First-principles data

According to r²SCAN+U, AlNiO$_6$Ta (#182) has a heat of formation of -2.3 eV/atom.
According to DFT-r2SCAN, CNi$_2$Ti$_4$ (#227) has a heat of formation of -0.6 eV/atom.